DFT results

Compound	Space group	System	Functional	Remark	Result
Zr3TaMn8	R3m	spins ferromagnetic	PBEsol	-	volume per atom 13.6 A^3/atom
Ne	Fm-3m	-	PET-OMat-S+D3(BJ) (machine-learned potential)	-	volume per atom 20.2 A^3/atom
alpha-silver gallium oxide	-	+1.6% uniaxial strain along [0001], other dimensions held	TASK	doubtful	hole effective mass (harmonic mean over directions) 0.758 mₑ
Sr2In6Si	P-3m1	-	AM05	-	near-Fermi-level density of states (DOS, window half-width ≈ 0.2 eV) 0.464 states/eV per atom
WCo3	P-6m2	-	rVV10	-	near-Fermi-level density of states (DOS, window half-width ≈ 0.2 eV) 1.150 states/eV per atom; average vF 2.711 10⁵ m/s; DOS spin polarization near EF -31.74 %; largest local magnetic moment (spin contribution) 1.723 μ_B; orbital moment m_orb of the most strongly magnetic element 0.105 μ_B
Ca3MgC4N8	R-3m	-	PET-MAD-S 1.6 (machine-learned potential)	-	elastic stiffness c44 13.66 GPa; Poisson's ratio (Hill) 0.337
NbMoAl6	P4/mmm	-	r2SCAN	-	near-Fermi-level density of states (DOS, window half-width ≈ 0.2 eV) 0.417 states/eV per atom
SrOsFeSe6	P-31m	-	r2SCAN	not the ground state; doubtful: the cells may differ in a second way, such as a distortion that only some of them made, so their differences needn't come from the stated change	net magnetic moment μ 0.31 Bohr magnetons per atom
ZrPt2Se5Te	Cm	-	r2SCAN+rVV10	-	ΔHf -0.71 eV/atom
PdAu5Zn4	Cmmm	-	HSE06	-	ΔHf -0.31 eV/atom
MnFe4Pt4Ni	P4mm	-	r2SCAN	-	589 nm reflectivity 57.77 %; refractive index at a wavelength of 589 nm 3.652; optical extinction coefficient at a wavelength of 589 nm 3.598; refractive index at a wavelength of 193 nm 1.239; optical extinction coefficient at a wavelength of 193 nm 1.840
In3Se2S	P3m1	-	MACE-MPA-0+D3(BJ) (machine-learned potential)	-	lowest zone-centre optic mode frequency (negative when imaginary) 14.33 1/cm
Sr3PbHf2O9	P-3m1	-	r2SCAN	-	CBM effective mass 0.55 mₑ
ordered PbHf0.5Zr0.5O3	Fm-3m	-	SevenNet-l3i5 (machine-learned potential)	without LO-TO splitting	highest optical phonon frequency at Γ 808 1/cm
Ga7P4Sb3	R3m	+1.5% biaxial strain in the (11-20) plane	PET-OMat-S (machine-learned potential)	-	strain energy 4.146 meV atom⁻¹; ⟨σ∥⟩ (tension positive) 1.775 GPa
CoPt3	P4/nmm	on the lattice of CoMn3	HISS	-	near-Fermi-level density of states (DOS, window half-width ≈ 0.2 eV) 0.435 states/eV per atom; DOS spin polarization near EF -27.75 %